DFT results

* Si(100)-2×1 with the dangling bond of every dimer atom saturated by one H, etch step (*Si)2(*SiH)Si• + IF5(g) → (*Si)2(*SiH)SiF + IF4(g) (the dangling bond taking F from IF5), 1.18 nm² supercell: r2SCAN+rVV10 (remark: its k-points omit Γ, so the gap may be too wide) computed gap between the highest occupied and lowest unoccupied levels of the thin slab before reaction, including surface states 1.12 eV, computed energy gap E_g of the thin slab with its surface states at the transition state 0.76 eV
* α-cristobalite SiO2(101) with 4.9 single silanols per nm², reaction O-AlMeCl* + H → O-AlCl(CH2)* + H2 (hydrogen abstraction by a radical; following O-H* + AlMe2Cl → O-AlMeCl* + CH4; the grafted Al is bonded to one O and one OH of the surface), 1.63 nm² cell: HSE06-D3(BJ)//r2SCAN+rVV10 computed gap between the highest occupied and lowest unoccupied levels of the unreacted thin slab (surface states included) 6.39 eV, pre-reaction HOMO level of the slab relative to E_vac -7.99 eV, E_LUMO − E_vac of the slab before reaction -1.60 eV, computed band gap E_g of the thin slab with surface states at the transition-state geometry 3.08 eV, computed HOMO–LUMO gap of the thin slab after reaction (including surface states, any gaseous by-product removed) 3.88 eV, E_HOMO − E_vac of the slab after the reaction step with any gaseous product removed -6.60 eV